{"formula": "NbCo₂Pb", "sg": "No. 225", "case": "on the lattice of NbCo2Sn", "xc": "rMGGAC", "electronic DOS in a window of about ±0.2 eV centered on the Fermi energy [states/eV per atom]": 0.413, "average band velocity magnitude at EF [10⁵ m/s]": 2.985, "spin polarization around the Fermi energy [%]": 96.88, "maximum local spin moment [μB]": 1.473}
{"formula": "Ta₂NbGa₂", "sg": "No. 127", "xc": "optB88-vdW", "electronic DOS in a window of about ±0.2 eV centered on the Fermi energy [states/eV per atom]": 0.354}
{"formula": "RuCu₂Pt₂Pd₄", "sg": "No. 44", "xc": "DFT-LDA", "electronic DOS in a window of about ±0.2 eV centered on the Fermi energy [states/eV per atom]": 1.354}
{"formula": "MoIrCo₆", "sg": "No. 123", "xc": "PBEsol+SOC", "electronic DOS in a window of about ±0.2 eV centered on the Fermi energy [states/eV per atom]": 1.324, "maximum local spin moment [μB]": 1.031, "magnitude of the largest atomic orbital magnetic moment [μB]": 0.111}
{"formula": "Pb₂C", "sg": "No. 225", "xc": "HSE06 hybrid DFT", "electronic DOS in a window of about ±0.2 eV centered on the Fermi energy [states/eV per atom]": 0.112}
{"formula": "TiNbSe₂Te₂", "sg": "No. 156", "case": "on the lattice of HfNbSe2Te2", "xc": "HSE06 hybrid DFT", "electronic DOS in a window of about ±0.2 eV centered on the Fermi energy [states/eV per atom]": 0.492}
{"formula": "La₂LuSn₂", "sg": "No. 71", "xc": "r2SCAN+D3(BJ)-ATM", "electronic DOS in a window of about ±0.2 eV centered on the Fermi energy [states/eV per atom]": 0.816}
{"formula": "TaNbCo₂Al₄", "sg": "No. 115", "xc": "AM05", "electronic DOS in a window of about ±0.2 eV centered on the Fermi energy [states/eV per atom]": 0.617}
{"formula": "manganese diselenide (MnSe₂)", "sg": "No. 164", "xc": "DFT-LDA", "electronic DOS in a window of about ±0.2 eV centered on the Fermi energy [states/eV per atom]": 0.685, "average band velocity magnitude at EF [10⁵ m/s]": 3.281, "spin polarization around the Fermi energy [%]": -37.27, "maximum local spin moment [μB]": 2.326, "MAE per atom (> 0 for easy axis) [meV per atom]": -0.016, "magnetocrystalline anisotropy energy density (positive for an easy axis) [MJ/m³]": -0.140, "experimental value": "MnSe2 (cubic, Pa-3): ordered moment 5 μB (for Mn, 4.2 K)"}
{"formula": "rock-salt ZrN", "sg": "Fm-3m", "case": "+2.25% shear strain between [001] and [110]", "xc": "r2SCAN meta-GGA", "electronic DOS in a window of about ±0.2 eV centered on the Fermi energy [states/eV per atom]": 0.322, "average band velocity magnitude at EF [10⁵ m/s]": 10.38, "strain energy per atom [meV per atom]": 2.110, "stress in shear [GPa]": 2.601}
{"formula": "AlAuB₄", "sg": "No. 191", "case": "at 9 GPa", "xc": "DFT-LDA", "electronic DOS in a window of about ±0.2 eV centered on the Fermi energy [states/eV per atom]": 0.136}
{"formula": "LaAu₂Hg₂", "sg": "No. 139", "xc": "PBEsol+D3(BJ)", "electronic DOS in a window of about ±0.2 eV centered on the Fermi energy [states/eV per atom]": 0.507}
{"formula": "YCu₂Sn₂", "sg": "No. 129", "case": "-1% biaxial strain in the (001) plane", "xc": "DFT-LDA", "electronic DOS in a window of about ±0.2 eV centered on the Fermi energy [states/eV per atom]": 0.341}
{"formula": "Ti₄VSn₃", "sg": "No. 139", "xc": "MN15-L", "electronic DOS in a window of about ±0.2 eV centered on the Fermi energy [states/eV per atom]": 0.688, "maximum local spin moment [μB]": 1.776}
{"formula": "Cu₃Li", "sg": "No. 221", "xc": "DFT-LDA", "electronic DOS in a window of about ±0.2 eV centered on the Fermi energy [states/eV per atom]": 0.301, "Voigt–Reuss–Hill shear modulus [GPa]": 46.48, "modulus of elasticity (Hill average) [GPa]": 125.3, "C11 [GPa]": 158.6, "C12 [GPa]": 126.7, "C44 [GPa]": 91.58}
{"formula": "NiCu₆Zn", "sg": "No. 123", "case": "-0.75% biaxial strain in the (001) plane", "xc": "DFT (PBEsol)", "electronic DOS in a window of about ±0.2 eV centered on the Fermi energy [states/eV per atom]": 0.362, "strain energy per atom [meV per atom]": 0.641, "average in-plane stress (σxx + σyy)/2 (tensile > 0) [GPa]": -1.183}
{"formula": "NiZn₇", "sg": "No. 225", "case": "-3.6% biaxial strain in the (111) plane", "xc": "DFT (PBEsol)", "electronic DOS in a window of about ±0.2 eV centered on the Fermi energy [states/eV per atom]": 0.293, "strain energy per atom [meV per atom]": 24.82, "average in-plane stress (σxx + σyy)/2 (tensile > 0) [GPa]": -7.945}
{"formula": "ReMo₂S₃Se₃", "sg": "No. 156", "xc": "r2SCAN+D3(BJ)", "electronic DOS in a window of about ±0.2 eV centered on the Fermi energy [states/eV per atom]": 0.442}
{"formula": "Sc₂MnCuPb₄", "sg": "No. 38", "xc": "GAM", "electronic DOS in a window of about ±0.2 eV centered on the Fermi energy [states/eV per atom]": 0.691, "spin polarization around the Fermi energy [%]": -21.63, "maximum local spin moment [μB]": 3.718}
{"formula": "Lu₆Ga₂N", "sg": "No. 225", "xc": "vdW-DF-cx", "electronic DOS in a window of about ±0.2 eV centered on the Fermi energy [states/eV per atom]": 0.789}
{"formula": "Mg₆AgGa₂", "sg": "No. 189", "case": "on the lattice of Mg6CuGa2", "xc": "WC", "electronic DOS in a window of about ±0.2 eV centered on the Fermi energy [states/eV per atom]": 0.358}
{"formula": "Y₃Sc₃RhPbSi", "sg": "No. 174", "case": "-2.4% biaxial strain in the (0001) plane", "xc": "DFT (PBEsol)", "remark": "doubtful: the average over energy may be far from the value at the Fermi level itself, and can even change the other way", "electronic DOS in a window of about ±0.2 eV centered on the Fermi energy [states/eV per atom]": 1.036}
{"formula": "Ir2Cu3Al3", "sg": "P3m1", "case": "+0.5% biaxial strain in the (0001) plane", "xc": "AM05+SOC", "electronic DOS in a window of about ±0.2 eV centered on the Fermi energy [states/eV per atom]": 0.332}
{"formula": "MgAu₅P", "sg": "No. 123", "xc": "HSE06 hybrid DFT", "electronic DOS in a window of about ±0.2 eV centered on the Fermi energy [states/eV per atom]": 0.278}